With HSE06+rVV10 on r2SCAN+rVV10 geometries, we obtain for one tin atom on free-standing monolayer 1H-MoS₂ with a vacancy of one molybdenum and all its six sulfur neighbours (adsorption configuration, supercell of 74 atoms excluding the adatom) a HOMO level, with the atom-side vacuum level as zero of -6.21 eV and a LUMO energy relative to the vacuum level on the atom's side of -5.23 eV.
With r2SCAN on r2SCAN+rVV10 geometries, we obtain for a surface O atom (bonded to 2 Al, and to Si of the adsorbate; 0.2 Å above the adsorbate-free surface's top heavy atom) beside reacted SiCl4 (split into Cl3Si (on Al and O) and Cl (on Al)) on clean α-Al₂O₃(0001) slab (adsorbed at an areal density of 0.73/nm²) (remark: other products may be lower) a Bader effective charge of oxygen in the ground state of -1.66 e and a Bader charge on core-ionised O, counting the hole's positive charge of -0.96 e.
Calculations on a free pair of neutral aluminum and phosphorus atoms (lowest unrestricted SCF solution located) with scalar-relativistic r2SCAN yield an excess of α over β electrons at an interatomic distance of 1.2 Å of 0.00, an excess of α over β electrons at an interatomic distance of 1.3 Å of 0.00, an excess of α over β electrons at an interatomic distance of 1.4 Å of 0.00, an excess of α over β electrons at an interatomic distance of 1.5 Å of 0.00, an excess of α over β electrons at an interatomic distance of 1.6 Å of 0.00 and an excess of α over β electrons at an interatomic distance of 1.8 Å of 0.00.
With harmonic transition-state theory on optB88-vdW//rev-vdW-DF2, we obtain for the reaction Ir(MeCp)(chd)* → Ir(cyclo[C(CH2)CHCHCHCH])(chd)* + H* on Ir(111) precovered with 1.2 (MeCp) per nm² (1.61 nm² cell, chd: 1,3-cyclohexadiene) (remark: the same calculation in rev-vdW-DF2 missed its lab check on clean surfaces' barriers; any barrier to entering the layer is left out; may be too fast, as any rise to the separated fragments isn't counted) a log10 of the reactive sticking coefficient at 300 °C, neglecting site blocking by the layer of -2.5.
Calculations on the conversion of SiO* to O* + Si* on a δ-Ni₂Si(100) slab terminated by its Ni layer (bulk axes b < a < c) with harmonic transition-state theory on RPBE//rev-vdW-DF2 (remark: the surface itself rearranges) yield a common logarithm of the rate constant of the back reaction in s⁻¹ per site, at 300 °C and unit coverages of 7.2.
With transition-state theory on rev-vdW-DF2//r2SCAN+rVV10, we obtain for the reaction Ru(tmm)(CO)3 → C7H5O3Ru* + H* (by C-H scission; Ru(tmm)(CO)3 = tricarbonyl(trimethylenemethane)ruthenium) at a full inhibitor layer of butanethiol (bound by BuSH → C4H9S* + ½ H2; 5.7 per nm²), less one molecule per cell, on pristine Ru(0001) (surface cell area 1.57 nm², p = 10 Pa) (remark: not checked against measurements; an unconfirmed saddle; with estimated vibrations) an Arrhenius activation energy Ea with the adsorbed state as initial state, T = 250 °C of 1.21 eV, a log10 of the rate constant from the adsorbed state in s⁻¹ at 250 °C of 0.8, a log10(k_rev/s⁻¹) at 250 °C of 5.5 and a log10 of the reaction probability at 250 °C of -13.5.
Calculations on interstitial Ti in monoclinic HfO2 (P21/c) (charge +3, spin 1/2, about C1 symmetry, nucleus: O with 1 Ti at 2.15 Å and 4 Hf at 2.20 to 2.44 Å, 2.15 Å from the atom with the most spin) with r2SCAN on HSE06 geometries (remark: in a test radical the isotropic part was over 25% off the all-electron value) yield an isotropic ¹⁷O hyperfine constant A_iso of -4.60 MHz and a ¹⁷O anisotropic HFCC A_aniso (A∥ = A_iso + 2A_aniso) of -4.07 MHz.
With DFT-PBEsol, we obtain for Al₀.₆₇Sc₀.₃₃N (wurtzite), Ca content 2.08% and Hf content 2.08% of cation sites (0 GPa, one Al₃₀Sc₁₆HfCaN₄₈ quasirandom supercell, spatially uniform +P to −P switching through P6_3/mmc) (remark: the same calculation in r2SCAN+rVV10 missed its lab check; real films switch at far lower fields) an intrinsic switching field from the maximum slope of the energy path, forward of 8.0 MV/cm and an Ec,int from the path's maximum slope, backward direction of 7.6 MV/cm.
Calculations on one NH3 molecule in amorphous carbon hydrogenated to 36 at.% H (model composition C₉₆H₅₄) (at the diffusion bottleneck of one model cell, within a ring of 27 carbon atoms, centred 1.45 Å from the nearest atom of the undistorted glass, with a closest contact of 1.68 Å between H and H) with transition-state theory on r2SCAN+rVV10 (remark: not checked against measurements; the glass is a bond-switching model; for the intact gas, which may also react with the glass; uncertain by an order of magnitude or more; a real film may be far more permeable) yield a decimal logarithm of the permeability P (mol m⁻¹ s⁻¹ Pa⁻¹) of that simulation cell in the dilute-gas limit at 200 °C of -32.8 and a decimal logarithm of the permeability P (mol m⁻¹ s⁻¹ Pa⁻¹) of that simulation cell in the dilute-gas limit at 400 °C of -27.6.
With r2SCAN with HSE06 band edges + a polaron self-interaction correction, we obtain for Na replacing Ga (NaGa) in ordered Ga₀.₁₂₅Al₀.₈₇₅N (Cm, no. 8) (atomically ordered alloy) (remark: such peaks were too low in GaN) a photoluminescence peak energy for radiative recombination of a conduction-band electron with the defect in charge state -1 of 2.34 eV.
With DFT-r2SCAN, we obtain for an O atom (neighbours Ga at 1.81 Å (which has 4 O), Ga at 1.85 Å (4 O), Zn at 1.95 Å (4 O)) in amorphous In-Ga-Zn-O (In:Ga:Zn = 2:1:2) (defect-free, melt-quenched sample 1) (remark: not checked against measurements; a learned potential made the glass) an initial-state O 1s core-level binding energy shift relative to the O average in the defect-free film of 0.07 eV.
With DFT (LDA), we obtain for La–Sc co-doped polar o-phase HfO₂ (Pca2_1) with La on 6.25% and Sc on 6.25% of cation sites, compensated by vacancies on 3.12% of O sites (cell and ions relaxed to zero stress, single Hf₂₈La₂Sc₂O₆₂ SQS cell, single-domain state, 1 along the long axis, 3 along P measured from the fluorite phase) (remark: not checked against measurements) a piezoelectric coefficient e33 of -1.55 C m⁻², a piezoelectric coefficient e31 of -0.93 C m⁻², a piezoelectric coefficient e32 of -1.54 C m⁻², a piezoelectric coefficient e15 of -0.09 C m⁻² and a piezoelectric coefficient e24 of 0.58 C m⁻².
Calculations on an O atom (bonded to 1 Ga and 2 Zn; 3.24 Å from the defect) at an O vacancy (charge +2; the missing O was bonded to 1 In, 1 Ga and 1 Zn; nearest metals Zn at 2.0 Å, In at 2.3 Å, Ga at 2.9 Å, Zn at 3.2 Å and Ga at 3.3 Å) in reduced-density amorphous InGaZnO₄ (ρ = 4.75 g cm⁻³) with DFT-r2SCAN (remark: such values missed their lab check; a learned potential made the glass) yield a ¹⁷O quadrupolar coupling constant C_Q of 4.47 MHz and a η (EFG) of 0.07.
Calculations on H₂O adsorbed on tetragonal SrTiO₃(001) with a hydroxylated SrO termination carrying 3.3 OH shared between two Sr atoms and 3.3 lattice OH per square nanometre (molecular adsorption, coverage 0.83 nm⁻²) with rev-vdW-DF2//r2SCAN+rVV10 (remark: not checked against measurements; the real surface's reconstruction is left out; the surface is metastable, as it has a lower form) yield an energy of adsorption, negative when adsorption is favorable of -0.83 eV.
Calculations on O_Ir in IrSi(011) (Si-terminated, site depth 0.6 Å) (axis convention b < a < c, O relaxes away from the substitutional site) with BEEF-vdW on rescaled rev-vdW-DF2 geometries (remark: the same calculation in rev-vdW-DF2 missed its lab check on pure metals) yield a formation energy of substitutional O on the Ir site relative to H₂O(g) − H₂(g) and Ir(s) of 0.67 eV and an E_segr from a like site at 3.5 Å depth to this site (negative if exothermic) of -1.43 eV.
With rev-vdW-DF2, we obtain for TiCl₄ adsorbed on the Al-terminated Al₃Ti(110) surface (remark: this method missed its lab check on binding energies) a Gibbs free energy change on adsorption (harmonic) at 200 °C and 10 Pa of -1.00 eV, a Gibbs free energy change on adsorption (harmonic) at 300 °C and 10 Pa of -0.73 eV and a Gibbs free energy change on adsorption (harmonic) at 400 °C and 10 Pa of -0.47 eV.
Calculations on the asymmetric 48.9° grain boundary (1 -4 0)/(-10 -2 7) (Σ51) in CsCl-type RhAl with DFT-r2SCAN yield an interface excess volume per area of 0.54 Å, a shortest aluminum-aluminum distance of 2.59 Å, a nearest-neighbour Al–Rh spacing (minimum) of 2.28 Å and a shortest rhodium-rhodium distance of 2.70 Å.
Calculations on layered hexagonal (held flat) GaN with Yb on 33.3% of the cation sites (stress-free, one quasi-random Ga32Yb16N48 cell) with DFT (LDA) (remark: not checked against measurements) yield a total energy relative to the wurtzite structure of 223.4 meV per formula unit.
With ωB97X-D3(BJ), we obtain for gaseous SnH2F⁺ (singlet, cation of: fluorodihydridotin) a centre-to-ligand Sn–H distance of 1.671 Å, a distance between the tin and fluorine atoms of 1.863 Å, a θ_F-Sn-H of 111 ° and a ∠H–Sn–H of 138 °.
Calculations on W_4 on β-Si₃N₄(101̄0) (4.5 NH₂ nm⁻² and 4.5 NH nm⁻²) (unreacted with the surface) with rev-vdW-DF2 (remark: the same calculation in r2SCAN+rVV10 missed its lab check; rests on an intact structure that is metastable against reacting with the surface; the flat form isn't level) yield an energy of the heaped or upright form less the flat-lying form of -0.17 eV.
Calculations on the intermediate species in Ge–Si bond rupture via HF attack on Ge(OH)₂F-SiH₃ (a molecular model of SiGe) in aqueous medium (3 further explicit waters, etchant at 1 mol/L, associative path; at this point: adduct) with B3LYP-D4/C-PCM yield a Ge(central)–Si(leaving) bond length of 2.389 Å.
Calculations on MoCl5 adsorbed on a full inhibitor layer of benzenethiol (bound by PhSH → C6H5* + S* + ½ H2; 2.0 per nm²), less one molecule per cell, on pristine Mo(110) (simulation cell cross-section 1.54 nm²) with rev-vdW-DF2//r2SCAN+rVV10 (remark: not checked against measurements) yield a molecular adsorption energy (negative if bound) of -6.26 eV.
With DD-r2SCAN, we obtain for Ge replacing N (GeN) in hexagonal GaN (overall spin moment 3 μB when the defect charge is +2, 2 μB when it is +1, metastable arrangement when it is +1) (remark: the carrier changes its orbital on the way; from an extrapolated curve; such barriers missed their lab check, and real ones can be far lower) a classical barrier for electron capture at charge state +2 (configuration-coordinate diagram) of 1.61 eV.
With r2SCAN+rVV10//rev-vdW-DF2, we obtain for PH adsorbed on Mo/N-terminated β-Mo2N(001) (remark: the same calculation in rev-vdW-DF2 missed its lab check; the program warned about an electronic state) an energy of formation from PH₃(g) and H₂(g) of -2.53 eV.